DFT results

r2SCAN+rVV10 gives NaAlTe2 in Fdd2 a net magnetization of 0.00 μ_B/atom.
r²SCAN gives CdSc4Hf(AsO4)6 in Cm a crystallographic density D_x of 5.12 g/cm³ and an E_hull (compound itself excluded from the hull) of 8 meV per atom.
r2SCAN+rVV10 gives Tl4In3AlS8 in P4/nbm a formation energy of -0.76 eV/atom.
r2SCAN+rVV10 gives Na3Al14Ge2 in I4/mmm a bulk modulus B of 48 GPa.
r²SCAN gives Zn2GaSbN4 (120) in Pmn2_1 a surface energy σ of 1.31 J/m².
r²SCAN gives calcite-type scandium borate a crystallographic density D_x of 3.44 g/cm³, an E_hull (compound itself excluded from the hull) of -24 meV per atom and a cohesive energy of 7.00 eV/atom. In experiments on it, the density is 3.47 g/cm³ (calcite, X-ray).
r²SCAN gives La8Sc7HfO24 in P-1 a crystallographic density D_x of 6.16 g/cm³, an E_hull (compound itself excluded from the hull) of 20 meV per atom, a cohesive energy of 7.14 eV/atom and a total DOS at the Fermi energy of 0.21 per eV per atom.
r²SCAN gives In2V2O7 in Fd-3m (remark: the magnetic order is undecided) a maximum magnetic moment on an individual atom of 0.80 Bohr magnetons, a net magnetization of 0.20 T and a FM stabilisation energy against the most favourable competing order of 1 meV per magnetic atom.
GGA-PBEsol gives Ti3MoGa4 in I4/mmm a calculated band gap E_g of 0.00 eV.
r²SCAN gives Mo16Ga5Al7B16 in Cmm2 a formation energy of -0.43 eV/atom.
r²SCAN predicts that Mg14Rh6IrCu21 in P-1 has a rigidity modulus of 48 GPa and a Young modulus of 127 GPa.
r2SCAN+rVV10 gives SrCrO4 in Ia-3d a bulk modulus B of 50 GPa.